- reaction Ru(tmm)(CO)3* → Ru(CO)3* + tmm* on Ru(0001) precovered with 1.9 tmm per nm², 1.59 nm² cell, tmm: trimethylenemethane: r²SCAN+rVV10//rev-vdW-DF2 (remark: the same calculation in rev-vdW-DF2 missed its lab check on clean surfaces' barriers; DFT didn't follow the whole path; the clean surface's value is doubtful; it binds differently on the clean surface) change in transition-state energy from the clean surface, with both energies relative to the gas 1.08 eV
- *SiH<sub>4</sub> → *SiH<sub>3</sub> + *H on Mo(110) predosed with fluorine to 10.7 atoms nm⁻², 1.12 nm² cell: r²SCAN+rVV10//rev-vdW-DF2 (remark: the same calculation in rev-vdW-DF2 missed its lab check on clean surfaces' barriers; the layer has a lower arrangement that the search missed; the layer rearranges into a higher form than its reference, and a lower one may exist; the clean surface's value is doubtful; the top lies below the separated reactants or products) change in transition-state energy from the clean surface, with both energies relative to the gas 1.11 eV
- reaction Rh(C2H4)2(acac)* → Rh(CH3C(O)CHC(CH2)O)(C2H4)2* + H* on Rh(111) precovered with 23.5 B per nm², 1.57 nm² cell, acac: acetylacetonate: optB88-vdW//rev-vdW-DF2 (remark: the same calculation in rev-vdW-DF2 missed its lab check on clean surfaces' barriers; the layer has a lower arrangement that the search missed; the search may have missed a lower arrangement of the layer; it binds differently on the clean surface; the clean surface's cell may differ in width) change in transition-state energy from the clean surface, with both energies relative to the gas 1.20 eV
- Ir(C<sub>2</sub>H<sub>4</sub>)* decomposition to Ir* + C<sub>2</sub>H<sub>4</sub>* on Ir(111) in the presence of 3.9 preadsorbed I per nm², 1.03 nm² cell: RPBE//rev-vdW-DF2 (remark: the clean surface was searched harder than the layer; DFT didn't follow the whole path) change in transition-state energy from the clean surface, with both energies relative to the gas 0.34 eV
- the reaction SiCl* + H* → HCl* + Si* on Si-terminated tetragonal MoSi2(112) precovered with 7.3 Si per nm², 1.24 nm² cell: optB88-vdW//rev-vdW-DF2 (remark: the same calculation in rev-vdW-DF2 missed its lab check on clean surfaces' barriers; the barrier may be too high, as the path starts above the reactants' lowest state; the surface itself rearranges; the layer rearranges into a lower form than its reference; the search may have missed a lower arrangement of the layer) change in transition-state energy from the clean surface, with both energies relative to the gas 0.55 eV